bare (0001)-oriented β-Si3N4 surface, surface N atom (bonded to 2 Si, and to C of the adsorbate; 0.3 Å below the adsorbate-free surface's top heavy atom; one of 2 alike) beside reacted acetylacetone (enol) (split into C5H7O2 (on N and Si) and H (on N)), surface concentration Γ = 0.67 nm⁻²
functional: r²SCAN+rVV10
remark: the surface is metastable, as it has a lower form; other products may be lower
min. N-Si bond distance: 1.70 Å
length of the longest nitrogen–silicon bond: 1.71 Å
distance from surface N to the bonded C atom of the adsorbate: 1.49 Å